Calculated properties

DFT (r2SCAN) predicts that RbTlPbO3 (space group P2_1/m) has a volume of 21 Å³/atom. r²SCAN+U gives Ca2ScMoO6 (space group P21/c) a net magnetic moment μ of 0.1 μB per atom. DFT (r2SCAN) predicts that ScMgRh5P2 (space group P4/mmm) has a volume of 15 Å³/atom. DFT (r2SCAN) gives Ra2NiN2 (space group I4/mmm) an effective mass of electrons of 0.56 m_0. DFT (r2SCAN) gives Ca2TaWN5 (space group Cmc2_1) a formation energy relative to the convex hull of 62 meV atom⁻¹, a crystal binding energy relative to isolated atoms of 6.05 eV per atom, a density of 7.09 g/cm3 and a ΔHf (incl. SOC) of -1.145 eV per atom. r²SCAN+U predicts that farringtonite-type Co3(PO4)2 has a single-crystal elastic constant C11 of 190 GPa, a single-crystal elastic constant C12 of 86.9 GPa, a single-crystal elastic constant C13 of 69.6 GPa, a single-crystal elastic constant C22 of 138 GPa, a single-crystal elastic constant C23 of 48.7 GPa and a single-crystal elastic constant C33 of 106 GPa. DFT (r2SCAN) gives KV3O8 (space group P2_1/m) a ΔHf of -2.5 eV per atom. hybrid DFT (HSE06) predicts that BaScOsO6 (space group P312) has a largest unsigned sphere-projected magnetic moment among osmium sites of 0.44 Bohr magnetons. DFT (r2SCAN) predicts that MgZrTi2 (space group P4mm) has a CIE L* of 83, a CIELAB a* of 1, a b* of 2 and a chroma in the CIE L*a*b* colour space of 2. DFT (r2SCAN) predicts that Na3ScCr2S6 (space group C2/m) has a ΔHf of -1.5 eV per atom. r²SCAN+U+rVV10 predicts that FeH2Br5 (space group P2_1/m) has an average Bader charge of Fe of 1.40 e, an average Bader charge of H of 0.17 e and an average Bader charge of Br of -0.35 e. r²SCAN+U gives Ca2ZrMoO6 (space group P2_1/c) a hole mass along the b-axis of 5.0 m_0, an effective mass of holes at 17° to the a-axis of 5.3 m_0 and a hole effective mass at 17° from the c* axis of 18 m_0.